{"formula": "Si(100)-(2×1):H with one H on each dimer atom", "case": "etch step (*Si)2(*SiH)SiF + HF(g) + HF(g) → (*Si)(*SiH)SiF2 + *SiH + HF(g) (HF breaking the Si-Si back bond, with a second HF as the proton's relay), in-plane supercell area: 1.18 nm2", "xc": "rev-vdW-DF2//r²SCAN+rVV10", "remark": "r2SCAN+rVV10 missed its lab check on barriers", "E(TS) − E(adsorbed state) [eV]": 1.25, "transition state energy with respect to the separated reactants [eV]": 0.55, "reverse barrier from an intermediate [eV]": 1.56}
{"formula": "SiO2(101) surface in the α-cristobalite phase with a silanol number of 4.9 OH/nm² (single silanols)", "case": "etch step (*O)2SnF2 + H2O(g) → (*O)SnF2(OH) + *OH (H2O breaking the Sn-O back bond; once the site has reacted with 1 HF; Sn in place of the reacting Si atom; the site also has a dative bond to *OH), lateral cell size: 1.63 nm²", "xc": "RPBE//r²SCAN+rVV10", "remark": "r2SCAN+rVV10 missed its lab check on barriers; the saddle covers only part of the step", "E_act (adsorbed reactants → TS) [eV]": 1.37, "TS energy relative to isolated reactants [eV]": 0.93, "energy barrier for the reverse reaction [eV]": 0.97}
{"formula": "Si0.5Ge0.5(100)(2×1) with one H per dimer atom", "case": "etch step F2(g) → F (on a further Si) + F (on its neighbour Si), with the surface's Si-Si and Ge-Si parted (the first reaction of F2 near the Ge-Si back bond of (*Si)2(*SiH)GeH), one Si at the site coordinated before the step to Si at 2.36, 2.36 and 2.39 Å and Ge at 2.41 Å, 1.22 nm² simulation cell", "xc": "r²SCAN+rVV10", "remark": "this method missed its lab check on barriers; another bond may react more easily; no saddle was found; one random arrangement of the alloy", "Ea from the initial state of the path [eV]": 0.00}
{"formula": "amorphous Si3N4 functionalized with NH2 (4.3/nm²) and NH (4.3/nm²)", "case": "etch step (*N)2(*NH)Si(NH2) + H2O(g) → (*N)(*NH)Si(NH2)(OH) + *NH (H2O breaking the Si-N back bond (to *N)), initial d(Si-N) = 1.71, 1.71, 1.81, 1.85 Å at the reacting Si, 1.85 Å bond broken, cell area 1.16 nm²", "xc": "RPBE//r²SCAN+rVV10", "remark": "r2SCAN+rVV10 missed its lab check on barriers; a higher saddle may lie on the way; its edge-sharing tetrahedra may be unusually reactive; one patch of a glass that a learned potential made; one site of one small amorphous model; the surface is metastable, as it has a lower form", "E_act (adsorbed reactants → TS) [eV]": 1.56, "TS energy relative to isolated reactants [eV]": 1.37, "energy barrier for the reverse reaction [eV]": 2.79}
{"formula": "amorphous HfO2 surface bearing 6.7 OH groups per nm²", "case": "reaction aniline → aniline* (which only swaps a proton with the surface), 1.19 nm² periodic slab model", "xc": "HSE06-D3(BJ)//r²SCAN+rVV10", "remark": "r2SCAN+rVV10 missed its lab check on barriers; one patch of a glass that a learned potential made; the saddle may be that of another motion; the step only swaps a proton, and leaves the molecule whole", "surface reaction barrier starting from the adsorbed state [eV]": 1.15, "ETS relative to the separated reactants [eV]": -0.38}